Simulation summary

ThGeTe (#139) by r2SCAN+rVV10 => average volume per atom 27 Å³ per atom
SnGe4O9 (C2) by r²SCAN => electronic contribution to the dielectric constant 3.73, vibrational part of the static dielectric constant 15.9, n 1.93, birefringence magnitude 0.081, sub-bandgap reflectance 0.101, clamped-ion polarisability 20.4 Å³ per formula unit